Calculated properties

Calculations on Ti<sub>2</sub>Os in Cmcm with linear response in PBEsol yield an electron-phonon coupling λ of 0.42.
With DFT-r2SCAN, we obtain for NiPS in P213 a spin polarisation of the current, negative for the minority spin of 17 %.
With DFT-r2SCAN, we obtain for GdAsP<sub>4</sub> in P2<sub>1</sub>/m a largest atomic moment of 7.04 μB, a magnetisation of 0.00 T and a lead of parallel spins over the best other order of -3 meV per magnetic atom.
Calculations on NaIn(CO<sub>3</sub>)<sub>2</sub> in P2<sub>1</sub>/c with DFT-r2SCAN yield a magnetic moment of 0.00 μB per atom.
With DFT-r2SCAN, we obtain for Pd<sub>5</sub>TlSe in P4/mmm a phonon-limited resistivity at 300 K of 30.4 μΩ cm.
With DFT (LDA), we obtain for PdAs<sub>6</sub>P in Pm-3m a volume of 17.7 Å³ per atom.
Calculations on Hg<sub>3</sub>In<sub>2</sub>Se<sub>6</sub> in P31m with optB86b-vdW yield a formation energy of -0.29 eV per atom.
With DFT-r2SCAN, we obtain for YPtSi in P-6m2 a density of 8.66 g/cm³, an energy above competing phases of 44 meV/atom, a cohesive energy of 6.07 eV/atom and a states at Fermi level of 0.68 per eV per atom.
With DFT-r2SCAN, we obtain for Zn<sub>4</sub>TeI<sub>6</sub> in F-43m a magnetic moment of 0.00 μB per atom.
With DFT-r2SCAN, we obtain for FeCuBe<sub>2</sub> in P4/mmm a magnetic moment of 0.00 μB per atom.
Calculations on RbK3TiS4 in R3m with DFT-HSE06 yield a calculated band gap of 3.68 eV.
With DFT-r2SCAN, we obtain for ScTaO<sub>3</sub>F<sub>2</sub> in Pba2 a volume of 13.1 Å³ per atom.
With DFT-r2SCAN, we obtain for Rb2Hg3PbBi4 in P4mm a share of sunlight that a flat surface absorbs of 48 %, a plasmonic quality −ε1/ε2 at 633 nm of 0.00, a reflectance at 633 nm of 44 %, a transmittance of daylight through a film 10 nm thick of 37 %, a contrast of the reflectance between polarisations at 633 nm of 3 points and a ratio of the second-greatest to the greatest of the three principal plasma energies of 1.
Calculations on PtRhSBr5 in P-1 with r2SCAN+rVV10 yield a volume of 25.1 Å³ per atom.
Calculations on CaB2C2 in P4/mbm with DFT-r2SCAN yield a magnetic moment of 0.00 μB per atom.
With DFT-PBEsol, we obtain for SrPdP in P-6m2 a magnetic moment of 0.00 μB per atom.
Calculations on CaPdZn<sub>4</sub> in P-6m2 (wavelength: 532, thickness: 10) with DFT-PBEsol yield a least plasma energy over polarisations of 5.51 eV, a ratio of the second-greatest to the greatest of the three principal plasma energies of 0.77, a reflectance at 532 nm of 62 %, a plasmonic quality −ε1/ε2 at 532 nm of 1.08, a lightness L* of 84 and a redness a* of 0.00.
Calculations on ZrIrPt in Pnma with DFT-PBEsol yield a density of 16.23 g/cm³ and a states at Fermi level of 0.54 per eV per atom.
Calculations on tetragonal PbTiO3 in P4mm (temperature: 300, bands: hse06, carriers: holes, doping: 19) with strained cells' levels (r2SCAN, without spin-orbit coupling) yield a holes' deformation potential of 2.6 eV.
With r2SCAN+rVV10, we obtain for NiGeSi2 in P-3m1 a density of 5.07 g/cm³, an energy above competing phases of 26 meV/atom, a cohesive energy of 4.90 eV/atom and a states at Fermi level of 0.20 per eV per atom.
With DFT-r2SCAN, we obtain for HfTiH<sub>3</sub> in R3m a magnetic moment of 0.00 μB per atom.
With DFT-r2SCAN, we obtain for CaB<sub>8</sub>O<sub>6</sub> in P-3 a calculated band gap of 2.49 eV.
With DFT-HSE06, we obtain for NaMnSb in Cmcm a calculated band gap of 1.11 eV.
Calculations on LaIrBeH2 in P63/mmc with DFT-r2SCAN yield a volume of 13.2 Å³ per atom.
With r2SCAN+rVV10, we obtain for ZrSnSe<sub>4</sub> in Cmc2<sub>1</sub> a density of 5.48 g/cm³, an energy above competing phases of 49 meV/atom and a cohesive energy of 4.33 eV/atom.
Calculations on Sn<sub>3</sub>Se<sub>2</sub>Br<sub>2</sub> in C2/m with r2SCAN+rVV10 yield a lowest optical vibration at Γ of 32 cm⁻¹, a highest vibration at Γ, with the longitudinal shift of 185 cm⁻¹ and a mean frequency of the polar vibrations of 34 cm⁻¹.
With HSE06 (with r2SCAN's spin-orbit coupling added), we obtain for Ca<sub>2</sub>P<sub>2</sub>Se<sub>6</sub> in P2<sub>1</sub>/c (gap: HSE06, wavelength: 589, thickness: 500) a calculated band gap with spin-orbit coupling of 3.17 eV and a calculated excess of the least direct gap over the band gap with spin-orbit coupling of 0.03 eV.
With DFT-r2SCAN, we obtain for orthorhombic LaGaO<sub>3</sub> in Pnma a density-of-states mass of the electrons of 0.48 mₑ, an electron mass in the lightest direction of 0.40 mₑ, an electron mass in the heaviest direction of 0.58 mₑ, an electrons' distance to the next band at their edge of 0.58 eV, a density-of-states mass of the holes of 5.36 mₑ and a hole mass in the lightest direction of 1.94 mₑ.
Calculations on cubic BaNbO<sub>3</sub> (wavelength: 633, thickness: 10) with DFT-PBEsol yield a yellowness b* of 11, a chroma C* of 58, a share of sunlight that a flat surface absorbs of 41 %, a transmittance of daylight through a film 10 nm thick of 95 %, a width of the hyperbolic range of photon energy of 0.00 eV and a contrast of the reflectance between polarisations at 633 nm of 0 points.
Calculations on LiZnGa in Pnma with DFT-r2SCAN yield a density of 5.27 g/cm³, a cohesive energy of 2.20 eV/atom and a states at Fermi level of 0.176 per eV per atom.
Calculations on DyGaO<sub>3</sub> in P6<sub>3</sub>cm with DFT-r2SCAN yield an electronic permittivity of 3.93, a lowest optical vibration at Γ of 79 cm⁻¹, a highest vibration at Γ, with the longitudinal shift of 725 cm⁻¹ and a mean frequency of the polar vibrations of 302 cm⁻¹.
Calculations on CdIn<sub>2</sub>Se<sub>4</sub> in I-42m with DFT-HSE06 yield a formation energy of -0.70 eV per atom.